GaAlAsP in I212121 | DFT-r2SCAN | excess enthalpy over a mechanical mixture of P-4m2 GaAlP2 and P-4m2 GaAlAs2: 3.463 meV atom⁻¹